Computed values

When CrMoN2 (space group P4/mmm) (at 6 GPa) is calculated with HSE06 (remark: doubtful), the computed band gap is 0.0 eV. When ordered MgGeP1.5As0.5 (space group Pm) (P1 order with 58% unlike pairs) is calculated with PBEsol, the computed band gap is 0.0 eV. We ran HSE06 on SnSi5 (space group Fmm2) and found that its computed band gap is 0.6 eV. We ran HISS on C12H14Cl2N2O8 (space group P-1) and found that its computed band gap is 5.3 eV.